DFT results

titanium tantalum germanide TiTa$_4$Ge$_3$ in I4/mcm | DFT (r2SCAN) | net magnetization 0.00 μB per atom
W2S7 in P3m1 | HSE06+D3 | net magnetization 0.00 μB per atom